Calculated properties

r²SCAN predicts that the Li$_{\mathrm{Cu}}$ defect in MgCu$_{2}$SbS$_{4}$ (#121) (1 of 8 replaced) has a substitution energy of -1.8 eV. r²SCAN predicts that the Al$_{\mathrm{Zn}}$ defect in AgZn$_{2}$MnS$_{4}$ (#121) (1 of 8 replaced) has a substitution energy of -1.7 eV. HSE gives La substituting for Ca (site 2 of 3) in SrCa6Mg2 (P4/mmm) (1 in 24) a substitution energy of 0.2 eV. AM05 predicts that the Ga$_{\mathrm{Ni}}$ defect (next to 2 Ag, 4 Cu, 4 Ni and 2 Sn) in Ni$_{8}$AgCu$_{4}$Sn$_{3}$ (#47) (1 of 16 replaced) (remark: doubtful: it includes the strain energy of another functional's geometry) has a substitution energy of 0.1 eV. mBEEF gives the Cr$_{\mathrm{V}}$ defect in 211 MAX phase V$_{2}$AlC (1 of 16 replaced) (remark: doubtful: it includes the strain energy of another functional's geometry) a substitution energy of 1.2 eV. r²SCAN gives P substituting for Te (next to 5 Pb and 1 Sn) in Pb6SnTe7 (R-3) (1 in 14) (remark: doubtful) a substitution energy of 1.3 eV. optB88-vdW gives Cu substituting for V in alpha-V2O5 (Pmmn) (1 in 8) (remark: doubtful: it includes the strain energy of another functional's geometry) a substitution energy of 9.9 eV. HSE predicts that the Fe$_{\mathrm{Zn}}$ defect in Ba$_{2}$ZnO$_{3}$ (#15) (1 of 4 replaced) has a substitution energy of 0.0 eV. AM05 predicts that the Au$_{\mathrm{Pd}}$ defect in TiPdNi$_{4}$ (#216) (1 of 4 replaced) (remark: doubtful: it includes the strain energy of another functional's geometry) has a substitution energy of -0.1 eV. HSE gives the N$_{\mathrm{O}}$ defect in LaSnO (#129) (1 of 8 replaced) a substitution energy of 4.2 eV. GGA-PBEsol gives Al substituting for Mg in MgYCu (Pbcm) (1 in 8) a substitution energy of -0.7 eV. GGA-PBEsol predicts that a N-for-O substitution (NO) (2-fold site) in alpha-UH2O4 (1-in-24 replacement) has a substitution energy of 5.5 eV. GGA-PBEsol predicts that the P$_{\mathrm{Ge}}$ defect in Y$_{4}$SiGeS$_{2}$ (#119) (1 of 4 replaced) has a substitution energy of -1.8 eV. GGA-PBEsol predicts that Al substituting for Mg (site 1 of 3) in Mg3CdZn2S6 (Cm) (1 in 9) has a substitution energy of 2.0 eV. r²SCAN gives Ni substituting for Pt (next to 6 Pt and 6 Sc) in ScPt2 (Fddd) (1 in 16) a substitution energy of 1.3 eV. HSE gives the Bi$_{\mathrm{Sn}}$ defect (site 1 of 2) in Pd$_{12}$AgSn$_{3}$ (#123) (1 of 6 replaced) a substitution energy of 0.8 eV.